DFT results

Compound	Symmetry	Method	Remark	Result
trigonal GST	-	HSE06+SOC	-	undoped conductivity over relaxation time (900 K) 1.3 ×10¹⁸ per Ω m s
PtGeS3	C2/m, monoclinic	HSE06+SOC	-	undoped conductivity over relaxation time (900 K) 1.8e-05 ×10¹⁸ per Ω m s
BaAgTeF	P4/nmm, tetragonal	r2SCAN+SOC	-	undoped conductivity over relaxation time (900 K) 2.6e-05 ×10¹⁸ per Ω m s
BaLaAuTeSe2	Cmcm, orthorhombic	r2SCAN+SOC	-	undoped conductivity over relaxation time (600 K) 1.1e-05 ×10¹⁸ per Ω m s
Sb8Te9	R-3m, rhombohedral	r2SCAN+SOC	The undoped crystal's own electrons and holes change the coefficient by 10 μV/K or more up to 10¹⁹ per cm³ at 300 K, up to 10²⁰ at 600 K and up to 10²⁰ at 900 K, and the second set's often at heavier doping and lower temperature too. Those values, of which some even have their sign reversed, hang on the overlap, and on giving electrons and holes the same relaxation time. r2SCAN can close a real gap. HSE06 gives these bands no gap	undoped conductivity over relaxation time (c, 300 K) 1.2 ×10¹⁸ per Ω m s; undoped conductivity over relaxation time (c, 600 K) 1.4 ×10¹⁸ per Ω m s
AlSiP	R3m, rhombohedral	r2SCAN+SOC	-	undoped conductivity over relaxation time (a, 600 K) 3.1e-05 ×10¹⁸ per Ω m s; undoped conductivity over relaxation time (c, 600 K) 6.3e-06 ×10¹⁸ per Ω m s
WMo2Se6	P3m1, trigonal	HSE06+SOC	-	undoped conductivity over relaxation time (600 K) 2.6e-05 ×10¹⁸ per Ω m s
CuAlHfS4	Imma, orthorhombic	HSE06+SOC	-	undoped conductivity over relaxation time (600 K) 0.00013 ×10¹⁸ per Ω m s; undoped conductivity over relaxation time (900 K) 0.0082 ×10¹⁸ per Ω m s
SrYCuTe2S	Cmcm, orthorhombic	r2SCAN+SOC	The undoped crystal's own electrons and holes change the coefficient by 10 μV/K or more up to 10¹⁸ per cm³ at 900 K, and the second set's often at heavier doping and lower temperature too. Those values hang on the gap, and on giving electrons and holes the same relaxation time. r2SCAN usually makes a gap too narrow. HSE06 gives these bands a gap of 1.04 eV	undoped conductivity over relaxation time (a, 300 K) 2.4e-06 ×10¹⁸ per Ω m s; undoped conductivity over relaxation time (b, 300 K) 1.2e-06 ×10¹⁸ per Ω m s; undoped conductivity over relaxation time (c, 300 K) 7.1e-07 ×10¹⁸ per Ω m s
low-temperature monoclinic barium bismuthate	P21/c, monoclinic	HSE06+SOC	-	undoped conductivity over relaxation time (300 K) 4e-05 ×10¹⁸ per Ω m s
YCuS2	P212121, orthorhombic	r2SCAN+SOC	The undoped crystal's own electrons and holes change the coefficient by 10 μV/K or more up to 10¹⁸ per cm³ at 900 K, and the second set's often at heavier doping and lower temperature too. Those values hang on the gap, and on giving electrons and holes the same relaxation time. r2SCAN usually makes a gap too narrow. HSE06 gives these bands a gap of 2.10 eV	undoped conductivity over relaxation time (600 K) 1.4e-05 ×10¹⁸ per Ω m s
BiGa2S4	P4/nnc, tetragonal	r2SCAN+SOC	-	undoped conductivity over relaxation time (a, 900 K) 2.4e-05 ×10¹⁸ per Ω m s; undoped conductivity over relaxation time (c, 900 K) 2.3e-05 ×10¹⁸ per Ω m s
ordered W0.75Mo0.25Se2	P-6m2, hexagonal	r2SCAN+SOC	The undoped crystal's own electrons and holes change the coefficient by 10 μV/K or more up to 10¹⁸ per cm³ at 900 K, and the second set's often at heavier doping and lower temperature too. Those values hang on the gap, and on giving electrons and holes the same relaxation time. r2SCAN usually makes a gap too narrow. HSE06 gives these bands a gap of 1.31 eV	undoped conductivity over relaxation time (c, 600 K) 0.00013 ×10¹⁸ per Ω m s; undoped conductivity over relaxation time (c, 900 K) 0.0054 ×10¹⁸ per Ω m s
WMo2S6	P3m1, trigonal	HSE06+SOC	-	undoped conductivity over relaxation time (c, 900 K) 0.00023 ×10¹⁸ per Ω m s
Ag2InGaO4	P-3m1	HSE06+SOC	-	undoped conductivity over relaxation time (a, 900 K) 0.00030 ×10¹⁸ per Ω m s; undoped conductivity over relaxation time (c, 900 K) 0.00041 ×10¹⁸ per Ω m s
Bi4SnS7	P-3m1, trigonal	r2SCAN+SOC	The undoped crystal's own electrons and holes change the coefficient by 10 μV/K or more up to 10¹⁸ per cm³ at 300 K, up to 10²⁰ at 600 K and up to 10²⁰ at 900 K, and the second set's often at heavier doping and lower temperature too. Those values, of which some even have their sign reversed, hang on the gap, and on giving electrons and holes the same relaxation time. r2SCAN usually makes a gap too narrow. HSE06 gives these bands a gap of 0.50 eV	undoped conductivity over relaxation time (c, 300 K) 0.0051 ×10¹⁸ per Ω m s; undoped conductivity over relaxation time (c, 600 K) 0.063 ×10¹⁸ per Ω m s
Bi3AsS6	P21/m, monoclinic	r2SCAN+SOC	The undoped crystal's own electrons and holes change the coefficient by 10 μV/K or more up to 10¹⁸ per cm³ at 600 K and up to 10²⁰ at 900 K, and the second set's often at heavier doping and lower temperature too. Those values, of which some even have their sign reversed, hang on the gap, and on giving electrons and holes the same relaxation time. r2SCAN usually makes a gap too narrow. HSE06 gives these bands a gap of 0.95 eV	undoped conductivity over relaxation time (best conducting, 300 K) 7.5e-05 ×10¹⁸ per Ω m s; undoped conductivity over relaxation time (second, 300 K) 1.4e-05 ×10¹⁸ per Ω m s
Mg2Ga2Se5	P-3m1, trigonal	HSE06+SOC	-	undoped conductivity over relaxation time (600 K) 2.4e-05 ×10¹⁸ per Ω m s
HfS3	P21/m	HSE06+SOC	-	undoped conductivity over relaxation time (900 K) 6.5e-05 ×10¹⁸ per Ω m s
CuPtRhS4	Imma	HSE06+SOC	-	undoped conductivity over relaxation time (a, 900 K) 0.010 ×10¹⁸ per Ω m s; undoped conductivity over relaxation time (b, 900 K) 0.011 ×10¹⁸ per Ω m s; undoped conductivity over relaxation time (c, 900 K) 0.0090 ×10¹⁸ per Ω m s
Fe(C4H4N8)(SCN)2·2H2O	P-1	r2SCAN+SOC	The undoped crystal's own electrons and holes change the coefficient by 10 μV/K or more up to 10¹⁹ per cm³ at 600 K and up to 10²⁰ at 900 K, and the second set's often at heavier doping and lower temperature too. Those values hang on the gap, and on giving electrons and holes the same relaxation time. r2SCAN usually makes a gap too narrow; The holes are so heavy that they may hop rather than move in bands, which the calculation assumes	undoped conductivity over relaxation time (300 K) 1.2e-05 ×10¹⁸ per Ω m s
Ba3SiO	Imma	HSE06+SOC	-	undoped conductivity over relaxation time (300 K) 0.0013 ×10¹⁸ per Ω m s; undoped conductivity over relaxation time (600 K) 0.11 ×10¹⁸ per Ω m s; undoped conductivity over relaxation time (900 K) 0.65 ×10¹⁸ per Ω m s
WMo2Te4Se2	P3m1, trigonal	r2SCAN+SOC	The undoped crystal's own electrons and holes change the coefficient by 10 μV/K or more up to 10¹⁹ per cm³ at 600 K and up to 10²⁰ at 900 K, and the second set's often at heavier doping and lower temperature too. Those values, of which some even have their sign reversed, hang on the gap, and on giving electrons and holes the same relaxation time. r2SCAN usually makes a gap too narrow. HSE06 gives these bands a gap of 0.71 eV	undoped conductivity over relaxation time (c, 300 K) 2.6e-07 ×10¹⁸ per Ω m s; undoped conductivity over relaxation time (c, 900 K) 0.0040 ×10¹⁸ per Ω m s
BiSeI	Pnma	HSE06+SOC	-	undoped conductivity over relaxation time (a, 600 K) 8.5e-06 ×10¹⁸ per Ω m s; undoped conductivity over relaxation time (b, 600 K) 3.8e-05 ×10¹⁸ per Ω m s; undoped conductivity over relaxation time (c, 600 K) 1.4e-05 ×10¹⁸ per Ω m s
CaRh2O4	Pnma, orthorhombic	r2SCAN+SOC	The undoped crystal's own electrons and holes change the coefficient by 10 μV/K or more up to 10¹⁹ per cm³ at 900 K, and the second set's often at heavier doping and lower temperature too. Those values, of which some even have their sign reversed, hang on the gap, and on giving electrons and holes the same relaxation time. r2SCAN usually makes a gap too narrow. HSE06 gives these bands a gap of 2.76 eV; The holes are so heavy that they may hop rather than move in bands, which the calculation assumes	undoped conductivity over relaxation time (a, 600 K) 7.4e-05 ×10¹⁸ per Ω m s; undoped conductivity over relaxation time (b, 600 K) 7.4e-05 ×10¹⁸ per Ω m s; undoped conductivity over relaxation time (c, 600 K) 7.5e-05 ×10¹⁸ per Ω m s
CuNb3O8	P21/c	HSE06+SOC	-	undoped conductivity over relaxation time (third, 900 K) 9.4e-05 ×10¹⁸ per Ω m s
6-manganese tetraphosphide	P-1, triclinic	r2SCAN+SOC	The undoped crystal's own electrons and holes change the coefficient by 10 μV/K or more up to 10¹⁸ per cm³ at 600 K and up to 10¹⁹ at 900 K, and the second set's often at heavier doping and lower temperature too. Those values hang on the gap, and on giving electrons and holes the same relaxation time. r2SCAN usually makes a gap too narrow	undoped conductivity over relaxation time (300 K) 5e-06 ×10¹⁸ per Ω m s
Al2Se5	C2/m	HSE06+SOC	-	undoped conductivity over relaxation time (900 K) 5.2e-05 ×10¹⁸ per Ω m s
CaYCuSeS2	Cmcm, orthorhombic	HSE06+SOC	-	undoped conductivity over relaxation time (900 K) 2e-05 ×10¹⁸ per Ω m s
Ca5P3F	P63/mcm, hexagonal	HSE06+SOC	-	undoped conductivity over relaxation time (900 K) 0.0021 ×10¹⁸ per Ω m s
ordered Ba0.5Sr0.5BiO3	P21, monoclinic	r2SCAN+SOC	The undoped crystal's own electrons and holes change the coefficient by 10 μV/K or more up to 10¹⁸ per cm³ at 600 K and up to 10¹⁹ at 900 K, and the second set's often at heavier doping and lower temperature too. Those values, of which some even have their sign reversed, hang on the gap, and on giving electrons and holes the same relaxation time. r2SCAN usually makes a gap too narrow. HSE06 gives these bands a gap of 1.01 eV	undoped conductivity over relaxation time (best conducting, 300 K) 4.2e-05 ×10¹⁸ per Ω m s; undoped conductivity over relaxation time (second, 300 K) 4.1e-05 ×10¹⁸ per Ω m s
Ti2Pt2InSb	I-42d, tetragonal	HSE06+SOC	-	undoped conductivity over relaxation time (a, 600 K) 9.4e-05 ×10¹⁸ per Ω m s; undoped conductivity over relaxation time (a, 900 K) 0.0084 ×10¹⁸ per Ω m s; undoped conductivity over relaxation time (c, 600 K) 8.8e-05 ×10¹⁸ per Ω m s; undoped conductivity over relaxation time (c, 900 K) 0.0071 ×10¹⁸ per Ω m s